Compound, Functional, Remark, Ga_Ir–V_Ir pair migration barrier along [1-10] [eV], Ga_Ir–V_Ir pair migration barrier along [33-2] [eV]
Ga diffusion along the Σ11 (113)[1-10] symmetric tilt grain boundary in fcc Ir, r2SCAN, this method missed its lab check, 1.46, 2.54